Simulation summary

HSE06+D3 gives potassium hexabromopalladate(IV) in No. 225 a volume of 28.6 Å³ per atom.
PBEsol gives HfP in Fm-3m a net moment of 0.00 μB per atom.
r2SCAN gives Cu1 Ti2 in No. 140 a density of 5.68 g/cm³, an energy above competing phases of 104 meV/atom, a cohesive energy of 4.43 eV/atom and a states at Fermi level of 0.95 per eV per atom.
r2SCAN predicts that N1 Na1 Sr2 in No. 164 has a volume of 32.2 Å³ per atom.
r2SCAN predicts that Ge2 Ta1 Ti2 in No. 26 has a density of 8.72 g/cm³, an energy above competing phases of 43 meV/atom, a cohesive energy of 5.60 eV/atom and a states at Fermi level of 0.46 per eV per atom.
r2SCAN+rVV10 predicts that Br1 Cd1 I1 in No. 59 (remark: without LO-TO splitting) has a top optical phonon of 155 cm⁻¹.
r2SCAN predicts that Au2 Ga1 Li1 in No. 225 has a net moment of 0.00 μB per atom.
r2SCAN gives Na2 S4 Sn1 Sr1 in No. 121 an electronic permittivity of 4.21, a lowest optical vibration at Γ of 47 cm⁻¹ and a highest vibration at Γ, with the longitudinal shift of 375 cm⁻¹.
LDA gives N1 Nb2 S2 in No. 164 a volume of 15.2 Å³ per atom.
r2SCAN+rVV10, from the optical spectrum predicts that Hf2 Sc1 Se6 in No. 162 has a plasma energy of the free electrons of 2.83 eV.
r2SCAN+rVV10 predicts that Cs1 Cu1 La2 Se4 in No. 63 has a density of 5.48 g/cm³, an energy above competing phases of -13 meV/atom and a cohesive energy of 4.86 eV/atom.
G0W0@r2SCAN (with r2SCAN's spin-orbit coupling added) predicts that Na2Mo2O7 in Cmce has a computed excess of the least direct gap over the band gap by G0W0 with spin-orbit coupling of 0.00 eV.